DFT results

TlZn₂F₅ [Cmcm] was studied in DFT-r2SCAN, where its electron band mass equals 0.82 m0.
Within r²SCAN+U, Fe₁₀OF₁₉ [P1] is found to have a Js of 0.032 T.
Within r²SCAN+rVV10, KTl₂UTe₄ [P2/m] is found to have a formation energy per atom of -0.73 eV per atom.
Y2TeO6 [P21/c] was studied in DFT-r2SCAN, where its closest Te–O contact distance equals 1.90 Å and its closest Y–O contact distance equals 2.22 Å.
Ca₃SeF₃ [R3̄] was studied in DFT-r2SCAN, where its effective mass of electrons in the (001) plane equals 1.5 m0 and its effective electron mass in the c direction equals 4.5 m0.
Within r²SCAN+U, Mg2Mn3O8 [Pmn21] is found to have an elastic tensor component C44 of 38.8 GPa, an elastic tensor component C55 of 56.5 GPa and an elastic tensor component C66 of 110 GPa.
Within DFT-r2SCAN, La2Pd4Ga3Sb [P-4m2] is found to have a DOS at the Fermi level (SOC included) of 0.59 per eV per atom.
Within DFT-r2SCAN, LaNiRhGe2 [P4/nmm] is found to have an electric field gradient Vzz at La of 0.19 ×10²¹ V/m², a La quadrupolar asymmetry parameter ηQ of 0.00, a La quadrupolar coupling constant CQ (absolute value) of 0.955 MHz, a position of the highest-frequency peak in the lanthanum NQR spectrum of 0.205 MHz, an electric field gradient Vzz at Ni of -1.62 ×10²¹ V/m² and a Ni quadrupolar asymmetry parameter ηQ of 0.00.
Within r²SCAN+rVV10 shifted to the HSE06 gap, C16H12ClNOS [P-1] is found to have an index of refraction at 589 nm along a principal axis tilted 37° from b of 1.66, a refractive index at 589 nm in a direction 40° from the a axis of 1.92 and an index of refraction at 589 nm for light polarized 19° from the c-axis of 2.04.
Within r²SCAN+rVV10, CsRb₂At₃ [P3̄m1] is found to have an electron band mass of 0.29 m0.
Bi₂CuTiS₅ [Cmc2₁] was studied in r²SCAN+rVV10, where its mass density equals 6.23 g/cc.
C₁₀H₁₈N₂O₅ [P2₁] was studied in r²SCAN+rVV10, where its N 2p orbital occupancy per atom equals 3.8 and its nitrogen 2p band centre (filled states only, valence band top at zero) equals -6.09 eV.